Computed values

| compound | case | method | remark | log10 of the uptake rate on oxidised Cu over that on SiOCH (250 °C) | log10 of the uptake rate on oxidised Cu over that on SiOCH (350 °C) |
|---|---|---|---|---|---|
| OH-terminated Cu2O(100) (5.6 bridging groups per nm², a model for native Cu oxide) relative to methyl-terminated amorphous SiO2 (2.8 Si-CH3 and 1.4 OH per nm², a model for SiOCH) | initial uptake of bis(ethylcyclopentadienyl)ruthenium after the inhibitor acetic acid (100 Pa; a layer with a one-molecule gap in each cell wherever it stays, which leaves SiOCH with none), 10 Pa precursor partial pressure | transition-state theory on HSE06-D3(BJ)//r²SCAN+rVV10 (no better than guessing on published processes) | r2SCAN+rVV10 missed its lab check on sticking probabilities; first steps on ideal surfaces, not a film's selectivity; one patch of a glass that a learned potential made; the slab may have a lower form; this approach missed its lab check on selectivity; uptake on SiOCH may be too high; uptake on oxidised Cu may be too low | -0.2 | -1.0 |